Computed values

| Formula | System | Theory | Remark | Result |
|---|---|---|---|---|
| pristine (111) facet of Cu | ordered monolayer of the thiol C11H25NS (R-SH → RS* + ½ H2, R = 11-aminoundecyl), surface density 5.21 molecules per nm², 2 in each cell | BEEF-vdW on rev-vdW-DF2 geometries | this kind of calculation missed its lab check; without the metal adatoms that real thiolates bind; such changes were mostly too negative | work function shift relative to the uncoated surface -0.85 eV |
| pristine (0001) facet of Ru | ordered monolayer of the carboxylic acid C9H18O2 (R-COOH → RCOO* + ½ H2, R = octyl), surface density 4.54 molecules per nm², 2 in each cell | r²SCAN+rVV10 on rev-vdW-DF2 geometries | this kind of calculation missed its lab check; such changes were mostly too negative | work function shift relative to the uncoated surface -1.51 eV |
| pristine (110) facet of W | ordered monolayer of the amine C12H27N (R-NH2 → RNH2*, R = dodecyl), surface density 4.04 molecules per nm², 2 in each cell | r²SCAN+rVV10 on rev-vdW-DF2 geometries | this kind of calculation missed its lab check; such changes were mostly too negative | work function shift relative to the uncoated surface -2.86 eV |
| bare Mo(110) | ordered monolayer of the phosphonic acid C6H7O3P (R-PO(OH)2 → RPO3* + H2, R = phenyl), 3.58 molecules per nm², 1 per cell | optB88-vdW on rev-vdW-DF2 geometries | this kind of calculation missed its lab check; such changes were mostly too negative; noisy by about 0.05 eV | work function shift relative to the uncoated surface -1.98 eV |
| bare (0001) surface of α-Al$_2$O$_3$ | ordered monolayer of the amine C18H39N (R-NH2 → RNH2*, R = octadecyl), surface density 3.41 molecules per nm², 2 in each cell | r²SCAN+rVV10 on rev-vdW-DF2 geometries | this kind of calculation missed its lab check; such changes were mostly too negative | vacuum level shift ΔE$_{vac}$ on coating, excluding band bending -2.06 eV |
| clean monoclinic HfO$_2$(001) | ordered monolayer of the carboxylic acid C9H18O2 (R-COOH → RCOO* + H*, R = octyl, H* on a surface anion), surface density 3.79 molecules per nm², 1 in each cell | r²SCAN+rVV10 on rev-vdW-DF2 geometries | this kind of calculation missed its lab check; such changes were mostly too negative; includes a rearrangement of the surface | vacuum level shift ΔE$_{vac}$ on coating, excluding band bending -1.98 eV |
| bare anatase TiO2(101) | ordered monolayer of the thiol C12H26S (R-SH → RS* + H*, R = dodecyl, H* on a surface anion), 2.58 molecules per nm², 1 per cell | optB88-vdW on rev-vdW-DF2 geometries | this kind of calculation missed its lab check; such changes were mostly too negative; protons moved, so the layer isn't quite the equation's product | vacuum level shift ΔE$_{vac}$ on coating, excluding band bending -1.25 eV |
| pristine (111) face of Cu$_2$O | ordered monolayer of the phosphonic acid C7H9O3P (R-PO(OH)2 → RPO3H* + H*, R = benzyl, H* on a surface anion), surface density 4.84 molecules per nm², 3 in each cell | optB88-vdW on rev-vdW-DF2 geometries | this kind of calculation missed its lab check; such changes were mostly too negative; a non-stoichiometric surface may be more stable; not every molecule is bonded to the surface; protons moved, so the layer isn't quite the equation's product; includes a rearrangement of the surface | vacuum level shift ΔE$_{vac}$ on coating, excluding band bending -0.95 eV |